Within HSE06-D3(BJ)//r2SCAN+rVV10, the etch step (*Ge)(*GeH)2Ge• + CCl4(g) → (*Ge)(*GeH)2GeCl + CCl3(g) (the dangling bond taking Cl from CCl4) on Ge(110):H (1 H per top Ge) (supercell cross-section 1.36 nm²) (remark: not checked against measurements) is found to have an E_ads of the reactant (negative if bound) of -0.40 eV, a reaction energy from separated reactants to separated products of -1.00 eV, an energy of reaction from infinitely separated reactants to surface-bound products prior to desorption of -1.30 eV and an energy required to desorb the volatile reaction product of 0.30 eV. Within r2SCAN meta-GGA, BP (F-43m) with Ge on 6.25% of the P sites (2.7×10²¹ cm⁻³) (periodic array of neutral dopants, at the undoped r2SCAN lattice) (remark: not checked against measurements) is found to have a SOC correction to EV − EF in a rigid-band model of the pristine host at equal hole density of 0.014 eV. Within r2SCAN-D4//ωB97X-D3(BJ), the gas-phase dissociative ionization e⁻ + TaCl4(Me-amd) → TaCl3(Me-amd)⁺ + Cl + 2 e⁻ (Me-amd: N,N'-dimethylacetamidinato) (remark: not checked against measurements) is found to have a thermochemical threshold at 0 K of 9.84 eV. the Ru_Sc substitution at the CSL Σ3 (112)[1-10] symmetric tilt boundary in Al3Sc with the L1_2 structure (1.64 nm² per solute atom) was studied in DFT (PBEsol) (remark: not checked against measurements; the cut leaves faces that lie above the crystal's plain ones), where its solute-induced change in the work of separation per solute atom in the Rice-Wang model, solute staying where cleavage leaves it (negative = embrittling) equals 0.07 eV. Within PBE0-D3(BJ)//ωB97X-D3(BJ), the gas-phase ion-pair formation e⁻ + AlMe2(iPr-amd) → AlMe(iPr-amd)⁺ + CH3⁻ + e⁻ (iPr-amd: N,N'-diisopropylacetamidinato) (remark: not checked against measurements) is found to have a thermochemical threshold at 0 K of 8.43 eV. An O atom (in CH3AlClO3; bonded to O and Al; accepting an H bond from O) of the adsorbed product of the step O-AlMeCl* + O3 → O-AlCl(OOOMe)* (earlier: AlMe2Cl monomer binds at O-H and loses Me as CH4) on surface-hydroxylated (0001) α-Al2O3 (areal density of bridging OH = 15.3 nm⁻²) (at a coverage of 0.73/nm²) was studied in HSE06 ΔSCF on r2SCAN+rVV10 geometries (remark: its lab check passed, but had no case like this; the product may have lower forms; less sure, as electrons probably drifted into a level that the hole pulls down), where its O 1s binding energy (referenced to the vacuum level of the adsorbate-free surface, calibrated to one measured line) equals 536.16 eV and its O 1s CLS relative to the substrate component equals 2.01 eV. Within LC-ωPBE-D3(BJ)/SMD//B3LYP-D4, the aqueous cleavage of the Y-O bond of Y(OH)F(H2O)-OY(OH)2(H2O) (a cluster model of Y2O3) by H3PO4 (3 further explicit waters, etchant at 1 mol/L, a path on which the metal first binds the new group) (remark: this method missed its lab check; the vibrations don't confirm a saddle; the metal has fewer neighbors than in many solids, so may react far more easily than its film; the metal may hold too few waters; ωB97M-V's barriers on metals are below measured ones; forms with a further bridge, which can be much lower, were left out) is found to have an effective activation Gibbs energy at 25 °C (maximum rise above the lowest preceding minimum, reactants included) of 38.9 kJ/mol and a log10 k (Eyring, per bond, k in s⁻¹, 25 °C, 1 M etchant) of 6.0. The Ca_{Hf}–Cu_{i} pair in baddeleyite-type HfO2 (charge 0, spin 1/2, about C1 symmetry, nucleus: Hf with 7 O at 2.00 to 2.27 Å, 3.74 Å from the atom with the most spin) was studied in HSE06 hybrid DFT (remark: hardly checked against measurements for such a metal; the isotropic part lacks core polarization), where its smallest-magnitude principal value of the ¹⁷⁷Hf hyperfine tensor equals 3.38 MHz, its hafnium-177 hyperfine interaction tensor eigenvalue with the middle absolute value equals 3.45 MHz and its ¹⁷⁷Hf principal hyperfine coupling constant (largest in magnitude) equals 5.73 MHz. Within r2SCAN-D4//ωB97X-D3(BJ), the gas-phase ion-pair formation e⁻ + Ti(tBu)(OMe)3 → Ti(OMe)3⁻ + tBu⁺ + e⁻ (remark: not checked against measurements) is found to have a thermochemical threshold at 0 K of 8.86 eV. Within HSE06 hybrid DFT, self-trapped holes (a peroxide at charge +2) in amorphous In-Ga oxide (In:Ga = 1:5) (localized within a few Å of an O site at the valence band maximum, originally coordinated by two Ga (1.85, 1.90 Å) and one In (2.23 Å), Fermi level at the CBM, referenced to the pristine film) (remark: a learned potential made the glass; not checked against measurements, and a related check on crystals missed; a single hole may be bound too weakly; one site in one model) is found to have an E_f (q = +1) of 2.56 eV. Within r2SCAN meta-GGA, Ni-doped Σ13 (431)[-111] symmetric tilt grain boundary in fcc Cu (solute on the Cu site 2.4 Å away from the interface plane, boundary area of 0.98 nm² per solute atom) (remark: this method missed its lab check) is found to have an E_seg relative to a substitutional site in bulk Cu (negative if bound) of 0.06 eV. Within r2SCAN+rVV10, SiH3(NMe2) adsorbed on amorphous Si3N4 with 4.3 F and 4.3 NH per nm² (molecularly adsorbed at 0.86 per nm²) (remark: one small patch, and a learned potential made the glass; the surface is metastable, as it has a lower form) is found to have a net Bader charge of the adsorbate of 0.05 e and a shift in the local vacuum level above the surface upon adsorption of -0.31 eV. A random O atom in a-InGaZnO (In:Ga:Zn = 1:3:2) (pristine) was studied in r2SCAN with half a core hole (remark: such values missed their lab check; a learned potential made the glass), where its center of gravity of the O K-edge absorption between 528 and 548 eV, averaged over the 4 sites with 1 Ga and 2 Zn nearest neighbors (1 eV broadening, calibrated against the experimental ZnO peak) equals 538.99 eV, its center of gravity of the O K-edge absorption between 528 and 548 eV, averaged over the 3 sites with 1 Ga and 3 Zn nearest neighbors (1 eV broadening, calibrated against the experimental ZnO peak) equals 539.36 eV, its center of gravity of the O K-edge absorption between 528 and 548 eV, averaged over the 4 sites with 2 In and 1 Ga nearest neighbors (1 eV broadening, calibrated against the experimental ZnO peak) equals 538.67 eV, its center of gravity of the O K-edge absorption between 528 and 548 eV, averaged over the 7 sites with 1 In and 2 Ga nearest neighbors (1 eV broadening, calibrated against the experimental ZnO peak) equals 539.07 eV, its spectral center of mass of the oxygen K-edge XAS within 528–548 eV, after 1 eV broadening and alignment to the measured ZnO peak, mean over the 5 oxygen sites whose bonded neighbors are 1 indium, 1 gallium and 1 zinc equals 538.94 eV and its center of gravity of the O K-edge absorption between 528 and 548 eV, averaged over the 3 sites with 1 In and 3 Zn nearest neighbors (1 eV broadening, calibrated against the experimental ZnO peak) equals 538.73 eV. Within HSE06 hybrid DFT, interstitial O in zinc-blende ZnS (F-43m) (remark: a lower state may be missing; the host's gap may be too narrow; this method missed its lab check) is found to have a trap level Et − Ev (+1/0) of 0.42 eV, a trap depth Ec − Et (+1/0) of 2.95 eV, a trap level Et − Ev (0/-2) of 2.32 eV and a trap depth Ec − Et (0/-2) of 1.05 eV. A surface Zn atom (bonded to 2 O and 2 F, and to F of the adsorbate; 2.7 Å below the adsorbate-free surface's top heavy atom) beside reacted XeF2 (split into FXe (on O) and F (on Zn)) on fluorinated wurtzite ZnO(10-10), with 11.9 F per nm² (coverage 0.75 per nm²) was studied in PBEsol ΔSCF on r2SCAN+rVV10 geometries (remark: its lab check passed, but had no case like this; the surface is metastable, as it has a lower form; other products may be lower), where its Zn 2p3/2 CLS relative to the substrate component equals 0.58 eV. the reaction Mn(O2CH)2(g) + e⁻ → Mn(O2CH)⁺(g) + O2CH⁻(g) + e⁻ was studied in CCSD(T)//ωB97X-D3(BJ) (remark: not checked against measurements), where its thermochemical threshold at 0 K equals 8.85 eV.